A neutral Ti-on-Zr antisite (site 1 of 2) in Zr4TiC5 [R-3m] (30-atom cell) was studied in PBEsol, where its mean density of states in a window of roughly ±0.4 eV centred on E_F equals 0.171 states/eV per atom. Within vdW-DF3-opt2, LaPt₄Ge₁₂ [Im-3, cubic] is found to have a mean density of states in a window of roughly ±0.4 eV centred on E_F of 0.468 states/eV per atom. Within PBEsol, Zr₃Ir₂NiZnAl₂ [Cm, monoclinic] is found to have a mean density of states in a window of roughly ±0.4 eV centred on E_F of 0.574 states/eV per atom. Within HSE12s, a selenium atom occupying a sulfur lattice site (site 1 of 2) in BaTi₄S₈ [R-3m, rhombohedral] (dopant: Se, 3.12%) is found to have a mean density of states in a window of roughly ±0.4 eV centred on E_F of 0.381 states/eV per atom.